{"formula": "reaction Sc(Me-amd)Cp2* → Sc(Me-amd)(Cp)* + (Cp)* on Sc/Si-terminated ScSi(010) (axes c < a < b)", "case": "Me-amd: N,N'-dimethylacetamidinate", "xc": "RPBE//rev-vdW-DF2", "remark": "the top lies below the separated reactants or products", "energy of the transition state relative to the gas-phase reactant [eV]": 0.02}
{"formula": "bare Mo(110) surface", "case": "F atom (in C2H6FSi; bonded to Si, and to Mo of the surface) of reacted SiMe3F (split into C2H6FSi (on Mo) and CH3 (on Mo)), adsorbate coverage of 0.89 per nm²", "xc": "RPBE ΔSCF on r2SCAN+rVV10 geometries", "remark": "not checked against measurements; other products may be lower", "core-level F 1s binding-energy shift (relative to F bonded to Si in gaseous SiMe3F, after adding the adsorbate-free surface's work function) [eV]": -1.83}
{"formula": "Hf0.5Zr0.5O2:Er (Pca2₁, 6.25% cation-site substitution, 1.56% of O sites vacant for charge balance)", "case": "(001) film, +2% biaxial strain, Hf15Zr15Er2O63 SQS cell, homogeneous polarization switching with polar and spacer layers interchanged", "xc": "r2SCAN+rVV10", "remark": "4f levels left out", "volume per cation site (at the transition state) [Å³]": 35.06, "calculated band gap (at the transition state) [eV]": 3.81}
{"formula": "the aqueous oxidation of the Si-C bond of Si(OH)F2-CH2SiH3 (a cluster model of SiC or SiCO) by H2SO5", "case": "3 further explicit waters, etchant at 1 mol/L, its parts already together, an alternative to the lowest path found, multistep oxidation", "xc": "ωB97M-V/C-PCM//B3LYP-D4", "remark": "this method missed its lab check; probably too high, as this functional overestimates saddles with a long O-O bond", "Gibbs energy barrier at 25 °C (largest rise from the reactants or any minimum reached first) [kJ/mol]": 159.1}
{"formula": "Si–Si bond rupture in aqueous medium with NH3 as the etching species (silicon represented by the cluster Si(SiH3)2(OH)–SiH3)", "case": "associative attack at 1 molar etchant, with 3 more water molecules included explicitly", "xc": "r2SCAN-D4/SMD//B3LYP-D4", "remark": "this method missed its lab check", "Gibbs energy of the reactant complex relative to the separated reactants (25 °C) [kJ/mol]": 7.0, "Gibbs energy of the first intermediate relative to the separated reactants (adduct, 25 °C) [kJ/mol]": 56.4, "Gibbs energy of the second intermediate relative to the separated reactants (with the bond broken and a new group on the center, 25 °C) [kJ/mol]": 106.6, "Gibbs energy of the third transition state relative to the separated reactants (H transfer, 25 °C) [kJ/mol]": 98.5, "Gibbs energy of the product complex relative to the separated reactants (25 °C) [kJ/mol]": -22.8}
{"formula": "amorphous In-Zn oxide (In:Zn = 2:1)", "case": "In atom (with a share of the trapped electrons; neighbours O at 2.19, 2.22, 2.26 and 2.27 Å; nearest metal In at 2.85 Å; 2.15 Å from the defect) at an O vacancy (charge 0; the missing O was bonded to 3 In and 1 Zn; nearest metals In at 2.0 Å, In at 2.1 Å, In at 2.5 Å, Zn at 2.8 Å and In at 3.0 Å)", "xc": "r2SCAN ΔSCF", "remark": "not checked against measurements; a learned potential made the glass; it may ionize in a larger cell", "core-level In 3d binding-energy shift (relative to its element's mean in the defect-free film) [eV]": -0.27}
{"formula": "ordered Mg0.5Zn0.5O", "sg": "Pmc2_1", "case": "Re dopant on a Mg site, atomically ordered alloy", "xc": "r2SCAN", "remark": "this charge state isn't settled", "distance from the Re atom to its nearest neighbour, O (charge +2) [Å]": 1.89, "displacement of the Re atom from the lattice site (charge +2) [Å]": 0.38, "distance from the Re atom to its nearest neighbour, O (charge +1) [Å]": 1.89, "displacement of the Re atom from the lattice site (charge +1) [Å]": 0.45}
{"formula": "Cu substituting for Si at the (114)[1-10] symmetric tilt grain boundary in C11b WSi2", "case": "one solute atom per 0.82 nm²", "xc": "r2SCAN", "remark": "not checked against measurements", "segregation energy from a substitutional site in bulk WSi2 (negative if bound) (most stable site) [eV]": -0.94}
{"formula": "gaseous GaHEt", "case": "name: ethylhydridogallium", "xc": "G0W0@ωB97X-D3(BJ)//ωB97X-D3(BJ)", "remark": "not checked against measurements", "binding energy of occupied level 7 (counted from the highest, with levels of like energy grouped) [eV]": 14.0, "binding energy of occupied level 8 (counted from the highest, with levels of like energy grouped) [eV]": 14.9, "binding energy of occupied level 9 (counted from the highest, with levels of like energy grouped) [eV]": 15.3, "binding energy of occupied level 10 (counted from the highest, with levels of like energy grouped) [eV]": 20.2, "binding energy of occupied level 11 (counted from the highest, with levels of like energy grouped) [eV]": 24.0, "binding energy of occupied level 12 (counted from the highest, with levels of like energy grouped) [eV]": 26.0}
{"formula": "the aqueous cleavage of the Si-N bond of Si(NH2)3-NH2 (a cluster model of silicon nitride) by HF2⁻", "case": "6 further explicit waters, etchant at 1 mol/L, associative path", "xc": "r2SCAN-D4/SMD//B3LYP-D4", "remark": "this method missed its lab check; ωB97M-V's Si-N barriers are far below those from measured etch rates", "Gibbs energy barrier at 25 °C (largest rise from the reactants or any minimum reached first) [kJ/mol]": 26.4, "log10 of the Eyring rate per bond in s⁻¹ (25 °C, 1 mol/L of etchant)": 8.2}
{"formula": "the aqueous cleavage of the Si-N bond of SiH(OH)2-NHSiH3 (a cluster model of silicon nitride) by water (helped by NH3)", "case": "3 further explicit waters, etchant at 1 mol/L, associative path", "xc": "ωB97M-V/SMD//B3LYP-D4", "remark": "this method missed its lab check; ωB97M-V's Si-N barriers are far below those from measured etch rates", "Gibbs energy barrier at 25 °C (largest rise from the reactants or any minimum reached first) [kJ/mol]": 57.9, "log10 of the Eyring rate per bond in s⁻¹ (25 °C, 1 mol/L of etchant)": 2.6, "log10 of the second-order Eyring rate constant per bond in L mol⁻¹ s⁻¹ (25 °C, dilute limit)": 2.6}
{"formula": "a single Pt adatom at an A step (with a square microfacet) of Ti(0001)", "xc": "PBEsol", "remark": "the same calculation in r2SCAN+rVV10 missed its lab check on barriers; a lower route may have been missed; the program warned about an electronic state", "hopping barrier on the upper terrace [eV]": 0.302, "barrier for descending the step by exchange, from its upper edge [eV]": 0.439}
{"formula": "corundum (alumina)", "case": "defect pair of a C dopant on an O site and a Ge dopant on an Al site, charge 0, spin 1/2, about C1 symmetry, nucleus: Al with 5 O at 1.88 to 2.03 Å and 1 C at 1.91 Å, 1.91 Å from the atom with the most spin", "xc": "HSE06", "remark": "the isotropic part lacks core polarization", "isotropic ²⁷Al hyperfine coupling a [MHz]": -23.8, "axial ²⁷Al hyperfine coupling b (A∥ = a + 2b) [MHz]": 2.22}
{"formula": "2-atom Ru cluster on CH3-terminated Si(111), with one CH3 per top-layer Si atom", "case": "lowest-energy structure found, unreacted with the surface", "xc": "HSE06+D3(BJ)//r2SCAN+rVV10", "remark": "the same calculation in r2SCAN+rVV10 missed its lab check; an atom lies within the surface; the lowest form lies wholly beneath the top layer; the flat form isn't level", "binding energy per atom against free atoms (positive if bound) [eV]": 4.81}
{"formula": "wurtzite gallium nitride", "case": "defect pair of a Fe dopant on a Ga site and the F interstitial, charge -1, spin 5/2, about Cs symmetry, nucleus: Fe with 1 F at 1.95 Å and 4 N at 1.98 to 2.06 Å, part of the defect and with the most spin", "xc": "HSE06", "remark": "transition-metal guests' couplings missed their lab check; the orbital term is left out, and may be large", "principal ⁵⁷Fe hyperfine value (smallest in size) [MHz]": -17.1, "principal ⁵⁷Fe hyperfine value (middle in size) [MHz]": -17.3, "principal ⁵⁷Fe hyperfine value (largest in size) [MHz]": -17.3, "core-polarization part of the isotropic ⁵⁷Fe hyperfine coupling [MHz]": -28.0}
{"formula": "the aqueous reaction HF + Cd(OH)(TeH)(H2O)2 → CdF(OH)(H2O)2 + TeH2", "case": "undissociated molecules at 1 mol/L in pure water, no explicit solvent", "xc": "ωB97M-V/C-PCM//B3LYP-D4", "remark": "checked against only a few measurements", "Gibbs energy of reaction at 25 °C [kJ/mol]": 63.6}
{"formula": "molecular O2 at an interstitial site in a-In-Ga-O (In:Ga atomic ratio 1:2)", "case": "averaged over void-adjacent sites", "xc": "r2SCAN", "remark": "a learned potential made the glass; not checked against measurements; it may sooner change its charge at most sites; a lower hop is often missed; one hop doesn't show how mobile it is; the sites that gave a value needn't be typical", "lowest single-hop barrier (charge 0, O2 moves to another place) [eV]": 1.57}
{"formula": "reaction AlCpI2* → AlCpI* + I* on Al-terminated Ni2Al3(10-11)", "xc": "rev-vdW-DF2", "Al-I distance in the transition state (breaking bond) [Å]": 2.99, "magnitude of the transition state's imaginary frequency (rigid slab) [cm-1]": 16, "net Bader charge on the adsorbate in the transition state [e]": -2.34, "zero-point correction to the forward barrier [eV]": -0.03}
{"formula": "4H-silicon carbide", "sg": "P6_3mc", "case": "defect pair of an As dopant on a Si site and a S dopant on a C site, global-minimum configuration found for each charge state", "xc": "r2SCAN", "remark": "the pair may not be bound; not checked against measurements", "relaxation volume (charge +2, Fermi level at the valence band top) [Å³]": 13.7, "relaxation volume (charge +2, Fermi level at the conduction band bottom) [Å³]": 14.5, "slope of the formation energy with tensile biaxial strain in the (001) plane (charge +2, Fermi level at the valence band top) [meV/%]": -405, "slope of the formation energy with tensile strain under uniaxial stress along [100] (charge +2, Fermi level at the valence band top) [meV/%]": -162}
{"formula": "the aqueous cleavage of the Si-B bond of SiH2(OH)-BH3⁻ (a cluster model of boron-doped silicon) by OH⁻ with N(CH3)4⁺", "case": "3 further explicit waters, etchant at 1 mol/L, its parts already together, direct path with no adduct", "xc": "ωB97M-V/SMD//B3LYP-D4", "remark": "this method missed its lab check", "gas-phase electronic part of the Gibbs energy barrier at 25 °C [kJ/mol]": 47.5, "continuum solvation part of the Gibbs energy barrier at 25 °C [kJ/mol]": 44.6, "zero-point part of the Gibbs energy barrier at 25 °C [kJ/mol]": 0.6, "thermal enthalpy part of the Gibbs energy barrier at 25 °C [kJ/mol]": -1.5, "entropic (-TΔS) part of the Gibbs energy barrier at 25 °C [kJ/mol]": 50.8}
{"formula": "aluminum phosphide", "sg": "F-43m", "case": "Si_P at the P core of the 30° Shockley partial dislocation, Burgers vector 1/6⟨112⟩, line along ⟨110⟩, glide plane (111), core structure: glide set, with its core atoms paired along the line, one defect per 15.5 Å of line", "xc": "HSE06 on r2SCAN geometries", "remark": "the same calculation in r2SCAN missed its lab check in Si; includes the potential of a charged line, which depends on the cell", "binding energy to the dislocation (positive if they attract, charge -1) [eV]": 1.13}
{"formula": "amorphous HfO2 with 6.7 OH per nm², then modified (added HF: 6.7 per nm²)", "case": "recoil ejection of H2O from the surface, 0 K, 1.19 nm² cell, kick of H2O as one unit along the outward surface normal, not covalently bound, H outermost", "xc": "r2SCAN molecular dynamics", "remark": "not checked against measurements; a learned potential made the glass", "outward kinetic energy left to the H2O once it has escaped (estimated after a recoil of 1.073 eV) [eV]": 0.08, "outward kinetic energy left to the H2O once it has escaped (estimated after a recoil of 1.788 eV) [eV]": 0.81}
{"formula": "hydroxylated wurtzite ZnO(0001) with 5.6 bridging OH/nm²", "case": "reaction O-H* + Ta(NMe2)5 → O-Ta(NMe2)4* + HNMe2 (first ligand exchange), in-plane supercell area 1.08 nm²", "xc": "r2SCAN+rVV10", "remark": "this method missed its lab check on barriers; the path ends above the lowest product, and the step's own rise may be far lower; the polar slab has an unscreened field", "overall barrier (largest rise from any state to a later one, desorption included) [eV]": 1.26}
{"formula": "a-In–Ga–Zn–O with cation ratio In:Ga:Zn = 1:2:1", "case": "O atom (bonded to 2 In and 2 Ga; 3.45 Å from the defect) at an O vacancy with one H 3.9 Å away (charge -1; as H on metal; the missing O was bonded to 1 In, 2 Ga and 1 Zn; the metals nearest to the vacant site are Ga at 1.8 Å, In at 2.0 Å, In at 2.2 Å, Zn at 2.5 Å and In at 3.2 Å)", "xc": "r2SCAN", "remark": "such values missed their lab check; a learned potential made the glass; the structure isn't a minimum in HSE06; metals trap two of the electrons, and in HSE06 such forms are almost never as stable as charge +1", "quadrupole coupling C_Q of ¹⁷O [MHz]": 3.58, "field-gradient asymmetry η": 0.56}
{"formula": "β-Si3N4(0001) functionalized with 6.0 F/nm² and 6.0 NH/nm²", "case": "one impact of a neutral 50 eV Ar atom, normal incidence, aimed 0.1 Å from the highest Si atom, on a line passing 0.93 Å from an F 1.1 Å above the top and 0.10 Å from an Si 0.1 Å below the top, slab at 0 K, at the moment of greatest force on the projectile", "xc": "r2SCAN molecular dynamics", "remark": "one trajectory, not a mean", "force on the projectile [eV/Å]": 42.9, "distance from the projectile to the nearest Si atom [Å]": 1.53, "depth of the projectile (below the host's highest atom, negative above it) [Å]": -1.13, "kinetic energy of the projectile [eV]": 11.52}
{"formula": "cleavage of the Al–EtCp bond in adsorbed Al(CH3CH(CH2)CH3)2(EtCp) to give Al(CH3CH(CH2)CH3)2* + EtCp* on NiAl(100), Al-terminated", "xc": "optB88-vdW//rev-vdW-DF2", "remark": "the same calculation in rev-vdW-DF2 missed its lab check; the path may not begin at the reactant's pose; further bonds break past the saddle", "energy of the transition state relative to the gas-phase reactant [eV]": -2.43}
{"formula": "ordered Hf0.5Zr0.5O2", "sg": "Pc", "case": "defect pair of a F dopant on an O site and a Sc dopant on a Hf site, polar orthorhombic phase, Hf and Zr in alternate (001) planes, charge +1, spin 1/2, on the O site with 2 Hf and 1 Zr at a mean 2.11 Å, about C1 symmetry, nucleus: Sc with 6 O at 2.07 to 2.25 Å and 1 F at 2.15 Å, part of the defect, 2.25 Å from the atom with the most spin", "xc": "PBEsol on HSE06 geometries", "remark": "not checked against measurements; a lower, rearranged state exists", "quadrupole coupling eQVzz/h of ⁴⁵Sc [MHz]": 15.3}
{"formula": "Si2N2O", "sg": "Cmc21", "case": "Sb on Si's site, net spin 0 μB at charge -1 and 1 μB at charge -2", "xc": "HISS", "remark": "one charge is never the lowest (negative U); the same atoms are lower as another defect; such values missed their lab check", "emission width at 0 K (hole capture at charge -2) [eV]": 0.57}
{"formula": "adsorbed cyclo-CCH(O)CH2CH2CCHCH2CH2 on the (100) surface of rhodium", "xc": "optB88-vdW//rev-vdW-DF2", "remark": "the same calculation in rev-vdW-DF2 missed its lab check; some starts fell apart, so it may be short-lived", "formation energy (against H2O(g), CH4(g) and H2(g)) [eV]": 6.51}
{"formula": "subsurface interstitial N under the Si/Ti-terminated Ti5Si3(0001) surface", "case": "the most weakly bound atom of an adsorbed layer of 4.2 N atoms/nm² (2 per cell), with the others left on the surface, most stable site 2.15 to 4.3 Å deep", "xc": "BEEF-vdW on rescaled rev-vdW-DF2 geometries", "remark": "the same calculation in rev-vdW-DF2 missed its lab check on pure metals; reference state: metastable, as a structure with one of the layer's atoms under the surface lies lower", "energy relative to N on the surface [eV]": -3.00}
{"formula": "elementary step RuCl2(CO)2* → RuCl2(CO)* + CO* on RuAl(110) with mixed Al/Ru termination", "xc": "harmonic transition-state theory on rev-vdW-DF2", "remark": "this method missed its lab check on barriers; an earlier saddle may be higher", "log10 of the forward rate constant in s⁻¹ (200 °C)": 9.7, "log10 of the forward rate constant in s⁻¹ (300 °C)": 10.3, "log10 of the forward rate constant in s⁻¹ (400 °C)": 10.7, "log10 of the backward rate constant in s⁻¹ (300 °C, per site at unit coverages)": 9.3}
{"formula": "gaseous SeCl4", "case": "name: selenium tetrachloride", "xc": "G0W0@ωB97X-D3(BJ)//ωB97X-D3(BJ)", "remark": "not checked against measurements", "binding energy of occupied level 9 (counted from the highest, with levels of like energy grouped) [eV]": 22.2, "binding energy of occupied level 10 (counted from the highest, with levels of like energy grouped) [eV]": 24.8, "binding energy of occupied level 11 (counted from the highest, with levels of like energy grouped) [eV]": 26.7, "binding energy of occupied level 12 (counted from the highest, with levels of like energy grouped) [eV]": 29.0}